formula & symmetry & method & result & measured \\
\hline
NaZr2AsTe2 & R-3m, No. 166 & PBEsol+SOC & electrical resistivity along the a axis at 300 K 58 μΩ cm; electrical resistivity along the c axis at 300 K 550 μΩ cm & - \\
Mo3B2 & P4/mbm, No. 127 & r2SCAN & electrical resistivity along the a axis at 300 K 19 μΩ cm; electrical resistivity along the c axis at 300 K 28 μΩ cm & - \\
Y3AlC3 & Pmma, No. 51 & r2SCAN & electrical resistivity along the a axis at 300 K 30 μΩ cm; electrical resistivity along the b axis at 300 K 26 μΩ cm; electrical resistivity along the c axis at 300 K 62 μΩ cm & - \\
HoRuSi & Pnma, No. 62 & r2SCAN & electrical resistivity along the a axis at 300 K 150 μΩ cm; electrical resistivity along the b axis at 300 K 46 μΩ cm; electrical resistivity along the c axis at 300 K 71 μΩ cm & - \\
NiCu3 & Cmmm, No. 65 & r2SCAN & electrical resistivity along the a axis at 300 K 2.9 μΩ cm; electrical resistivity along the b axis at 300 K 2.5 μΩ cm; electrical resistivity along the c axis at 300 K 3.2 μΩ cm & Cu0.75Ni0.25 (alloy, Fm-3m): resistivity 30.6 μΩ cm (polycrystal, 293 K, annealed, nominal composition) \\
CeMg2Si2-type BaPd2As2 & - & r2SCAN & electrical resistivity along the a axis at 300 K 23 μΩ cm; electrical resistivity along the c axis at 300 K 48 μΩ cm & - \\
tetragonal tin monophosphide & - & PBEsol+SOC & electrical resistivity along the a axis at 300 K 5.6 μΩ cm; electrical resistivity along the c axis at 300 K 28 μΩ cm & - \\
ZrGa2 & Cmmm, No. 65 & r2SCAN & electrical resistivity along the a axis at 300 K 17 μΩ cm; electrical resistivity along the b axis at 300 K 19 μΩ cm; electrical resistivity along the c axis at 300 K 30 μΩ cm & - \\
MgAl2 & I41/amd, No. 141 & r2SCAN & electrical resistivity along the a axis at 300 K 5.5 μΩ cm; electrical resistivity along the c axis at 300 K 6.5 μΩ cm & - \\
tetragonal hafnium dihydride & - & r2SCAN & electrical resistivity along the a axis at 300 K 14 μΩ cm; electrical resistivity along the c axis at 300 K 14 μΩ cm & - \\
Pt5AlP & P4/mmm, No. 123 & r2SCAN & electrical resistivity along the a axis at 300 K 25 μΩ cm; electrical resistivity along the c axis at 300 K 16 μΩ cm & - \\
HoAu3Al7 & R-3c, No. 167 & r2SCAN & electrical resistivity along the a axis at 300 K 14 μΩ cm; electrical resistivity along the c axis at 300 K 41 μΩ cm & - \\
eta-TiNi3 & - & r2SCAN & electrical resistivity along the a axis at 300 K 25 μΩ cm; electrical resistivity along the c axis at 300 K 20 μΩ cm & - \\
Ca2MgPt2 & Immm, No. 71 & PBEsol+SOC & electrical resistivity along the a axis at 300 K 9.4 μΩ cm; electrical resistivity along the b axis at 300 K 12 μΩ cm; electrical resistivity along the c axis at 300 K 14 μΩ cm & - \\
TaW & Imma, No. 74 & PBEsol+SOC & electrical resistivity along the a axis at 300 K 6.3 μΩ cm; electrical resistivity along the b axis at 300 K 7.3 μΩ cm; electrical resistivity along the c axis at 300 K 9.2 μΩ cm & - \\
MnIr5 & P2/m, No. 10 & PBEsol & electrical resistivity along the a axis at 300 K 12 μΩ cm; electrical resistivity along the b axis at 300 K 10 μΩ cm; electrical resistivity along the c axis at 300 K 21 μΩ cm & - \\